Computed values

A neutral Te monovacancy (V(Te)) (site 1 of 4) in trigonal Cd2MgSeTe2 (P3m1) (36-atom supercell, referenced to the pure elements) was studied in HSE06 (remark: doubtful: it includes the strain energy of another functional's geometry), where its formation enthalpy equals 3.47 eV.
A neutral Se antisite on the Te site (Se(Te)) in rhombohedral Cu3NbSe3Te (R3m) (cell size N_atoms = 32) was studied in r2SCAN, where its mean outward relaxation of the nearest neighbours around the defect equals -0.036 Å and its maximum host-atom displacement equals 0.049 Å.
Within HSE06, the neutral As self-interstitial (As(i)) in trigonal Al5As5InP (P3m1) (48-atom supercell, referenced to the pure elements) (remark: doubtful: it includes the strain energy of another functional's geometry) is found to have a formation enthalpy of 3.35 eV.
A neutral Ni vacancy in SrNi2Si2 (I4/mmm) (25-atom cell) was studied in PBEsol, where its density of states within about 0.4 eV of the Fermi energy equals 0.594 states/eV per atom.
Ni3Pd3C2 (C2) was studied in HSE06, where its density of states within about 0.4 eV of the Fermi energy equals 0.332 states/eV per atom and its excess enthalpy over a mechanical mixture of R-3c Ni3C and R-3c Pd3C equals 39.59 meV per atom.
Within r2SCAN, a neutral Pt monovacancy (V(Pt)) (12-fold site) in tetragonal AsPt5Tl (P4/mmm) (cell size N_atoms = 28) is found to have a mean outward relaxation of the nearest neighbours around the defect of -0.038 Å and a maximum host-atom displacement of 0.157 Å.
Within HISS, a (100) slab of orthorhombic AsSr (Immm) (d_slab = 6.9 Å) is found to have an ionization potential of 3.22 eV.
monoclinic Ge4Mo4TiZr3 (Pm) was studied in PET-OMat-S (machine-learned potential), where its formation energy from the elements equals -0.56 eV atom⁻¹.
orthorhombic HfIr2Y (Immm) was studied in SG4, where its cell volume per atom equals 18.1 Å³ per atom.
The (0001) surface of Fe4Co3 (R-3m) (5.7 Å film) was studied in r2SCAN, where its surface energy σ equals 2.60 J m-2.
Within r²SCAN+D3(BJ)-ATM, a (001) slab of tetragonal AlCu2 (I4_1/amd) (d_slab = 5.6 Å) is found to have a computed band gap E_g of 0.00 eV.
Within PBEsol, Ti6Co2NiPd3 (Cmmm) is found to have a cell volume per atom of 13.9 Å³ per atom.
Within r2SCAN, a neutral Ca interstitial in Ba4Ca5 (I4/mmm) (27-atom cell) is found to have a density of states within about 0.4 eV of the Fermi energy of 1.479 states/eV per atom.
cubic BiIrSc (F-43m) was studied in vdW-DF-cx, where its computed band gap E_g equals 0.00 eV.
Within LDA, tetragonal AuNi3 (I4/mmm) is found to have a density of states within about 0.4 eV of the Fermi energy of 1.564 states/eV per atom, a spin polarization near the Fermi level of -51.05 % and a highest spin magnetic moment among all atomic sites of 0.479 Bohr magnetons.
monoclinic niobium pentoxide (C2/m) was studied in r²SCAN-L (remark: doubtful: a label or description may not fit the structure that was computed), where its computed largest eigenvalue gap in the neighborhood of the Fermi level equals 2.838 eV and its computed energy gap between occupied and unoccupied states equals 2.838 eV. In the lab, Nb2O5 (phase not stated) shows a band gap of 3.4 eV (n-type).
A neutral interstitial F atom (F(i)) in cubic Al4CuInO8 (F-43m) (cell size N_atoms = 28) was studied in PBEsol, where its total magnetic moment per cell equals 1 Bohr magnetons and its highest spin magnetic moment among all atomic sites equals 0.476 Bohr magnetons.
Within SevenNet-0 (machine-learned potential), a (110) slab of cubic PdRhY2 (Fm-3m) (d_slab = 9.7 Å) is found to have a surface energy σ of 0.88 J m-2.
Within r2SCAN, a (101)-oriented film of PtV8 (parent-cubic {310} orientation, thickness of about 11 Å, with replacement of the outermost vanadium by niobium) is found to have a computed band gap E_g of 0.00 eV.
Within vdW-DF-cx, As substituting for S (As(S)) (next to 3 Mg and 3 Pb) in monoclinic Mg2Pb3S3Se2 (C2/m) (substituted fraction x = 1/9) (remark: doubtful: it includes the strain energy of another functional's geometry) is found to have a substitutional energy of 2.47 eV.
Within HSE06, rhombohedral La6O6SSe (R3) is found to have a cell volume per atom of 21.3 Å³ per atom.
Within mTASK, a neutral O vacancy (site 3 of 8) in Ag2Te3Mo3O16 (C2) (24-atom cell) (remark: doubtful) is found to have a computed largest eigenvalue gap in the neighborhood of the Fermi level of 1.141 eV. When undoped Ag2Te3Mo3O16 (C2) is measured, the band gap is 2.85 eV.
Zr substituting for Ti in Co2TiO4 (Imma) (1 in 4) was studied in BLYP (remark: not the ground state), where its total magnetic moment per cell equals 24 Bohr magnetons and its highest spin magnetic moment among all atomic sites equals 2.546 Bohr magnetons.
orthorhombic FePt5V2 (Cmmm) was studied in SCAN+rVV10 (remark: doubtful), where its density of states within about 0.4 eV of the Fermi energy equals 0.666 states/eV per atom, its spin polarization near the Fermi level equals -40.04 % and its highest spin magnetic moment among all atomic sites equals 3.227 Bohr magnetons.